First-principles data

| compound | space group | system | theory | remark | result |
|---|---|---|---|---|---|
| wurtzite GaN with Mg on 2.08% of the cation sites and O on 2.08% of the anion sites | - | σ = 0, single SQS configuration, Ga47MgN47O | r²SCAN | the same calculation in HSE06 missed its lab check | theoretical band gap (counting any defect levels) 2.33 eV |
| Nb | Im-3m | Ga migration by the vacancy mechanism, path: the lowest for long-range travel, on Nb's site, paired with a vacancy of Nb | RPBE | an unconfirmed saddle | migration barrier 0.57 eV |
| amorphous SiO2 with 4.1 OH per nm² | - | etch step (*O)3SiF + CH2F2(g) → (*O)2SiF2 + *OCH2F (CH2F2 breaking the Si-O back bond), at the Si that starts bonded to F at 1.58, O at 1.60, O at 1.61 and O at 1.63 Å, whose 1.63 Å bond breaks, 1.45 nm² cell | transition-state theory on HSE06-D3(BJ)//r2SCAN+rVV10 with a ωB97M-V cluster correction | r2SCAN+rVV10 missed its lab check on barriers; a lower path may exist; one patch of a glass that a learned potential made; one site of one small amorphous model; the reference surface relaxed to a lower form; the surface is metastable, as it has a lower form | log10 of the rate of crossing the barrier in s⁻¹ (from the gas at 1 Torr, per free site, 25 °C) -37.8; log10 of the rate of crossing the barrier in s⁻¹ (from the gas at 1 Torr, per free site, 250 °C) -20.7; log10 of the rate of crossing the barrier in s⁻¹ (from the gas at 1 Torr, per free site, 600 °C) -11.4; log10 of the rate constant of crossing the barrier in s⁻¹ (from the adsorbed state, 25 °C) -32.8; log10 of the rate constant of crossing the barrier in s⁻¹ (from the adsorbed state, 250 °C) -13.6; log10 of the rate constant of crossing the barrier in s⁻¹ (from the adsorbed state, 600 °C) -3.3 |
| bare TiSi2 (C54) (001) | - | inhibitor layer of (dimethylamino)trimethylsilane (bound by SiMe3(NMe2) → SiC3H9* + C2H6N*), surface cell area 1.57 nm² | r2SCAN+rVV10 | this method missed its lab check on layers' densities and losses; the slab has a lower form | saturation coverage (until sites run out or further molecules gain over 0.5 eV less than the first) 1.3 molecules per nm² |
| TaF4(PH3) + F⁺ + 2e⁻ channel in the electron ionization of gas-phase TaF5(PH3) | - | - | ωB97M-V//ωB97X-D3(BJ) | not checked against measurements | thermochemical threshold energy at 0 K 23.57 eV |
| all-amorphous Al2O3-on-InGaZnO4 stack | - | Al atom (bonded to 4 O at 1.75 to 1.84 Å; 2.3 Å from the defect's centre; 0.7 Å into the amorphous Al2O3 from the interface) at an O vacancy (charge 0; 0.4 Å into the amorphous Al2O3 from the interface) in a stack | PBEsol ΔSCF on HSE06 geometries | atoms' shifts narrowly missed their lab check; one small model of the interface; includes a wider rearrangement of the stack; the frozen core made Al's shifts 12% off in test molecules | core-level Al 2p binding-energy shift (relative to the mean line inside the amorphous Al2O3 without the defect) 0.04 eV; initial-state part of the Al 2p shift (relative to the mean line inside the amorphous Al2O3 without the defect) 0.29 eV; final-state (screening) part of the Al 2p shift (relative to the mean line inside the amorphous Al2O3 without the defect) -0.25 eV |
| Zr(NEtMe)4 adsorbed on Si(100)-(2×1), with one OH and one H on each dimer, and every OH on the same side of the row | - | coverage 0.42 per nm², reacted: ZrC12H33N4 (with H from the surface, on O) | RPBE-D3//r2SCAN+rVV10 | not checked against measurements; other products may be lower | reactive adsorption energy from the gas (negative if exothermic) -2.24 eV |
| reaction Co(tmeda)Cl* → CoCl* + tmeda* on Co/Si-terminated CoSi(100) | - | tmeda: tetramethylethylenediamine | RPBE//rev-vdW-DF2 | this method puts whole depositions too far uphill | reaction energy (each species adsorbed separately) 0.03 eV |